Compound  Case  Method  Remark  Log10 of the reaction probability per collision from the gas (300 °C, if the layer doesn't block it)
dissociation of Mo(C6H6)(CO)3* into Mo(C6H6)(CO)2* and CO* on the Mo(110) surface precovered with CO at 9.1 nm⁻²  1.75 nm² surface supercell  harmonic transition-state theory on rev-vdW-DF2  this method missed its lab check on clean surfaces' barriers; the barrier may be too high, as the path starts above the reactants' lowest state; any barrier to entering the layer is left out; may be too fast, as any rise to the separated fragments isn't counted  0.0